Simulation summary

Q: What does HISS give for an ultrathin sheet of CdI₂ (cadmium iodide) in R-3m (layer count 4)?
A: The E_vac − E_VBM is 7.33 eV.

Q: What does DFT (PBEsol) give for IrAl6Si2 in P-62m?
A: The ΔE_f is -0.29 eV/atom.

Task: estimate the DFT (PBEsol) result for Ta substituting for Ti in TiSi2 in P3212 (1 in 9).
Answer: electronic density of states near the Fermi level (within about 0.4 eV) 0.383 states/eV per atom

Task: estimate the HSE06 hybrid DFT result for Ca₃PbGe₂O₈ in C2 (remark: doubtful).
Answer: electron band mass 1.60 m_0

Q: What does r2SCAN+D3(BJ)-ATM give for the CaPdCd(100) surface in Pnma (film thickness 10.8 Å)?
A: The surface energy is 1.30 J m⁻².

Task: estimate the DFT (PBEsol) result for a (10-11) film of RuRh (about 9 Å thick ({20-21} on the underlying hexagonal axes), with Ni for the outermost Rh).
Answer: calculated VBM–CBM gap 0.00 eV

Task: estimate the PET-OMAD-S (machine-learned potential) result for ScNbP in Pnma.
Answer: volume per atom 16.6 Å³ per atom

Q: What does r2SCAN+SOC give for a neutral Zr-on-Cu antisite in ZrCuAl2 in P4/mmm (32-atom cell, from the pure elements) (remark: doubtful: it includes the strain energy of another functional's geometry)?
A: The energy of formation is 0.72 eV.

Q: What does r2SCAN meta-GGA give for strontium incorporated on the magnesium sublattice in MgBeSn₂As₄ in I-4 (substitution level 1/4)?
A: The lattice constant a is 5.867 Å, the c lattice constant is 11.89 Å, the average nearest-neighbor distance at the 4-coordinate dopant site is 2.876 Å and the relative change in volume per atom is 3.070 %.

Q: What does SevenNet-0 (machine-learned potential) give for the Sc₂Pd₂Ga(100) surface in Immm (film thickness 4.3 Å)?
A: The surface energy is 1.27 J m⁻².

Task: estimate the DFT (PBEsol) result for Cs substituting for Sr (3-fold site) in Sr2ZnAsBi in P-1 (1 in 12).
Answer: substitutional energy 2.24 eV

Task: estimate the HSE06 hybrid DFT result for ZnCd₃Hg₂S₆ in P1.
Answer: θ_D^el 219.0 K